Calculated properties

Calculations on single Sr atom on free-standing monolayer 1H-WS2 with a V_WS6 vacancy complex (one W and its six S neighbours missing) (at its adsorption site) with r2SCAN+rVV10 yield an atoms-in-molecules (AIM) charge on Sr of 1.52 e, a Hirshfeld spin population of Sr, N↑ − N↓ of 0.00 Bohr magnetons, a total magnetisation of 0.0 Bohr magnetons, a minimum Sr–S distance of 3.17 Å and a minimum Sr–W distance of 3.67 Å.